Compound  Symmetry  System  Method  Remark  Workfunction [eV]
rhombohedral Pd2V2C  R-3m, No. 166  (10-11) surface plane, 7.3 Å thick film  DFT (PBEsol)  -  4.41
monoclinic SnCoHf2  P21/m, No. 11  (100) surface plane, 16.3 Å thick film  optB88-vdW  -  4.12
tetragonal Sn2Ca2AsP  P4mm, No. 99  (110) surface plane, 8.9 Å thick film  DFT (PBEsol)  doubtful: the k-mesh, or the interpolation on it, may be too coarse  3.67
tetragonal Ni4CaSb2  P42/mnm, No. 136  (100) surface plane, 11.3 Å thick film  DFT (PBEsol)  -  3.78
MgPtPd4  Cmmm  (010) surface, 5.8 Å film  DFT (PBEsol)  -  5.18
cubic RuTa3  Fm-3m, No. 225  (110) surface plane, 4.5 Å thick film  r2SCAN meta-GGA  -  4.44
hexagonal AlMgB4  P6/mmm, No. 191  (11-20) surface plane, 6.1 Å thick film  DFT (PBEsol)  -  4.65
HfCuGe2  P4/nmm  (100) surface, 9.4 Å film  HSE06 hybrid DFT  -  4.46
tetragonal ZnAuSrSi2  I-4m2, No. 119  (100) surface plane, 8.5 Å thick film  DFT (PBEsol)  -  3.70
monoclinic Co4FeGe  C2/m, No. 12  (110) surface plane, 12.6 Å thick film  r2SCAN meta-GGA  -  4.25
cubic ZnMoZrHf  F-43m, No. 216  (110) surface plane, 4.7 Å thick film  r2SCAN meta-GGA  -  4.09
tetragonal MnNb4Ta3  P4/mmm, No. 123  (110) surface plane, 6.8 Å thick film  HISS  doubtful: the cells may be in different spin or electronic states, so their differences needn't come from the stated change  4.64
tetragonal Ag5Pt  P4/mmm, No. 123  (110) surface plane, 6.0 Å thick film  rev-vdW-DF2  -  4.80
TiHfS4  -  tantalum-on-hafnium substitution in a sheet, 1 of 6 replaced  r2SCAN+D3(BJ)-ATM  doubtful  5.52
monoclinic Ni7Pd3  C2/m, No. 12  (100) surface plane, 19.1 Å thick film  r2SCAN meta-GGA  -  4.32
cubic GaInYLa  F-43m, No. 216  (110) surface plane, 5.3 Å thick film  optB88-vdW  -  3.31
RuAgCu2  -  (11-20) film, about 8 Å thick, with Mg for the outermost Ag  HISS  doubtful  3.69
CaMgYZn  P4mm  (110) surface, 10.1 Å film  DFT (PBEsol)  -  3.20
CrRh2  P63/mmc  (0001) surface, 6.4 Å film  SCAN+rVV10  doubtful  4.79
HfNb2MoC4  C2/m  (010) surface, 7.9 Å film  DFT (PBEsol)  -  3.85
tetragonal AlPd2LaMg  P4/nmm, No. 129  (100) surface plane, 6.4 Å thick film  HISS  -  3.54
monoclinic V2PdS2Se4  C2/m, No. 12  ultrathin sheet, number of layers: 2  HSE06 hybrid DFT  doubtful  5.36
MnBiO4  Cmmm  (010) surface, 10.1 Å film  DFT (PBEsol)  -  5.65
Sr2P  R-3m  (11-20) surface, 11.1 Å film  HISS  -  2.54
monoclinic SnIn2  C2/m, No. 12  (100) surface plane, 10.0 Å thick film  DFT (PBEsol)  -  3.87
rhombohedral PdRh2Ru  R-3m, No. 166  (11-20) surface plane, 8.0 Å thick film  HSE12  -  4.28
tetragonal InIr2W  P4/mmm, No. 123  (110) surface plane, 12.1 Å thick film  DFT (PBEsol)  -  4.69
monoclinic Hf2Sc3N4  C2/m, No. 12  (001) surface plane, 6.7 Å thick film  r2SCAN+SOC  -  3.72
orthorhombic Cu3Ag2Pt  Pmmm, No. 47  (110) surface plane, 8.8 Å thick film  HSE06 hybrid DFT  -  4.69
WFr2Br6  -  (111)-oriented film, ~12 Å thick, indexed on the ordered crystal's axes  DFT (PBEsol)  -  4.00
NbW6Mo5  Immm  (001) surface, 13.4 Å film  DFT (PBEsol)  -  4.71
Mn2YGeSi  -  (100)-oriented film, with a thickness of about 8 Å  AM05  -  3.80